Calculated properties

crystal; symmetry; case; observed; method; remark; result
GaMg3O; Pm-3m; -; -; GGA-PBEsol; -; K0 72 GPa
RhS3Sm; Pnma; start: r²SCAN; -; G₀W₀@r2SCAN; 4f levels left out; "lowest direct r2SCAN+G0W0 bandgap 1.45 eV; ΔEg (direct minus fundamental, G0W0 from r²SCAN) 0.05 eV"
K2Mo2O12TlW2; P-4m2; -; -; r²SCAN; -; absolute reflectance anisotropy between polarizations at 555 nm 5 points
Bi9Te; R3m; -; -; r2SCAN+rVV10, from the optical spectrum; -; plasma frequency of the conduction electrons 4.60 eV
F2SSr2; P-3m1; (01-12) face; -; r²SCAN; -; surface formation energy 0.5 J/m2
PtTe4; R-3m; -; -; r2SCAN+rVV10; -; "ratio of the second-largest to the largest principal plasma energy 0.80; flat-surface absorptance averaged over the solar spectrum 13 %; daylight transmittance at a film thickness of 10 nm 24 %; −ε′/ε″ (532 nm) 2.38; R(532 nm) 85 %; absolute reflectance anisotropy between polarizations at 532 nm 4 points"
Ba8O7; Fm-3m; -; -; LDA; -; K0 70 GPa
titanium diphosphate; Fdd2; (100) face; -; r2SCAN+rVV10; -; surface formation energy 0.8 J/m2
vanadium aluminium carbide MAX phase; -; -; -; r2SCAN, from the Fermi surface; -; average plasma frequency ωp 4.07 eV
Ba2CaBi2; Pnma; temperature: 300; -; HSE; -; phonon thermal conductivity along c at room temperature from Boltzmann transport calculations with the HSE06 hybrid functional 0.35 W/mK
Cu4S24Ti11; R-3; (3-2-12) face; -; r²SCAN; -; surface formation energy 0.4 J/m2
ordered SiTe0.5S0.5; P1; -; -; r2SCAN+rVV10; -; volume 26 Å3/atom
AgMgScSe3; R3m; -; -; r²SCAN; -; magnetization M 0.0 Bohr magnetons per atom
tetragonal yttrium oxide chloride; P4/nmm; -; -; r²SCAN; -; calculated band gap 5.6 eV
terbium orthoferrite; R3c; -; -; r2SCAN+U, with HSE06's ε∞; -; "maximum electromechanical coupling coefficient k_t² 25.8 %; maximum longitudinal piezoelectric voltage coefficient 88.8 mV m/N; maximum energy harvesting figure of merit e31,f²/ε 4.4 GPa; largest squared coupling factor of the thickness-shear mode 10.5 %"
AuBiO2; Pnma; -; -; r2SCAN with the gap of HSE06, with independent particles; -; "film k at 248 nm 1.57; real part of the film's complex refractive index at 248 nm 2.78"
Hf3S4; Pnnm; -; -; r2SCAN's bands fitted to HSE06's (with spin-orbit coupling); -; HSE06+SOC band gap of the bands used (negative for band overlap) -0.58 eV
O5TaV; P4/n; -; -; r2SCAN+rVV10; -; magnetization M 0.0 Bohr magnetons per atom
BeSe3Zn2; Cmc21; carriers: electrons; -; full matrix elements in PBEsol, on HSE06's bands; -; full-matrix-element electron mobility 610 cm² V⁻¹ s⁻¹
HgNbO2; P-6m2; -; -; r²SCAN; the magnetic order is undecided; "largest local moment 0.09 μ_B; μ0M 0.05 T; Fermi-level spin polarization magnitude 54 %; ferromagnetic stabilization energy relative to the lowest competing magnetic order 2 meV per magnetic atom"
CrFeO8Rb4; P21/m; -; -; r2SCAN+U; -; "G-modulus 15 GPa; Young's modulus E 37 GPa"
wurtzite beryllium monoxide; -; temperature: 300, grain: 20; thermal conductivity = 370 W/(m K) (bromellite, in the basal plane); r²SCAN; -; "highest principal lattice thermal conductivity (LTC) at room temperature from an r2SCAN phonon BTE calculation 380.71 W/mK; average lattice thermal conductivity κL at room temperature without isotope scattering (Boltzmann transport equation, r2SCAN) 386.50 W/mK; four-phonon contribution to the total scattering rate of heat-carrying phonons at room temperature (BTE, r2SCAN) 5.1 %; mean free path above which phonons carry half of the heat at room temperature (Boltzmann transport, r²SCAN) 103.2 nm; κL along a at room temperature (BTE, r2SCAN) 380.71 W/mK; κ_lat,b (300 K, BTE, r2SCAN) 380.71 W/mK"
KO6SbTi2; Pmm2; -; -; r²SCAN; -; "theoretical density 4.43 g/cm^3; cohesive energy 5.65 eV/atom"
Hf18Li5MgN24; Cm; -; -; r2SCAN, for the best-conducting or the mean polarisation; -; lowest plasmon energy for the electric field along the most conductive direction or averaged over directions 1.99 eV